Calculated properties

rutile-type vanadium difluoride (001) (8.2 Å thick film) was studied in PBE+U (remark: doubtful: it includes the strain energy of another functional's geometry), where its surface energy per unit area equals 1.06 J m⁻².
A (110) film of PbBi (approx. thickness: 12 Å, orientation: {100} (parent cubic basis)) was studied in DFT-PBE, where its near-Fermi-level density of states (DOS, window half-width ≈ 0.2 eV) equals 0.611 states/eV per atom.
The (0001) surface of Ni3Sn in P63/mmc (10.5 Å film) was studied in DFT-PBE (remark: doubtful), where its near-Fermi-level density of states (DOS, window half-width ≈ 0.2 eV) equals 0.838 states/eV per atom.
Within DFT-PBEsol, Si$_4$GeC$_3$ in P-43m is found to have a cell length a of 4.654 angstrom.